DFT results

According to rigid-ion Morse (force field), trigonal BaSr<sub>2</sub>TiSn<sub>2</sub>O<sub>9</sub> (P-3m1) has a B<sub>0</sub> of 158 GPa.
At the PBEsol level, hexagonal ScCu<sub>2</sub>N<sub>2</sub>I (P-6m2) shows a B<sub>0</sub> of 111 GPa.